DFT results

In the lab, PtSi (Pnma) shows a work function of 4.97 eV. With DFT (PBEsol), we obtain for the (100) surface of orthorhombic PtSi [#62] (11.2 Å film) a workfunction of 5.1 eV.